DFT results

DFT (r2SCAN) run on melt-quenched amorphous InGaZnO4 (quench rate 3 K/ps), nearest metal to an H on metal at an O vacancy holding two H (charge 0) (remark: such values missed their lab check, which had only other elements; a learned potential made the glass; some sites include a lasting rearrangement of the glass) finished: size of the quadrupole coupling C_Q of ¹¹⁵In (mean over 5 sites where that is In) = 290 MHz, size of the quadrupole coupling C_Q of ¹¹⁵In (lowest of 5 sites where that is In) = 155 MHz, size of the quadrupole coupling C_Q of ¹¹⁵In (highest of 5 sites where that is In) = 401 MHz, scatter (1σ) of the size of the quadrupole coupling C_Q of ¹¹⁵In (over 5 sites where that is In) = 102 MHz